optB88-vdW predicts that Nb2Mo3Si10 (Fmmm) has a density of states within about 0.4 eV of the Fermi level of 0.246 states/eV per atom.